β-Si3N4 [P63/m], Sb on Si's site, charge -1
functional: DFT-r2SCAN
Bader charge of N (mean over 3 atoms 1.8 Å from the defect's centre): -2.09 e
Bader charge of N (one atom 2.6 Å from the defect's centre): -2.21 e
Bader charge of N (one atom 2.9 Å from the defect's centre): -2.30 e
Bader charge of Si (mean over 4 atoms 2.9 Å from the defect's centre): 3.08 e
Bader charge of Si (mean over 2 atoms 3.0 Å from the defect's centre): 3.08 e
Bader charge of N (one atom 3.6 Å from the defect's centre): -2.31 e